Calculated properties

CuP2 (space group P21/c) by r²SCAN => shear modulus G 59 GPa, tensile modulus 147 GPa
AlVMoO7 (space group Pnma) by r2SCAN+U => shear modulus G 41 GPa, tensile modulus 106 GPa
LiSnS2 (space group R-3m) by r2SCAN+rVV10 => shear modulus G 33.8 GPa, tensile modulus 84 GPa
BaIn2Sb4 (space group Pnma) by r2SCAN+rVV10 => shear modulus G 23 GPa, tensile modulus 57 GPa